Calculated properties

Calculations on monoclinic TaHf2VC2 in #8 with DFT-PBE yield a mean distance from the Hf site to its 3 nearest neighbours of 2.279 Å.

With DFT-r2SCAN, we obtain for hexagonal Ta5HfN6 in #189 (remark: doubtful) a mean distance from the Hf site to its 3 nearest neighbours of 2.094 Å.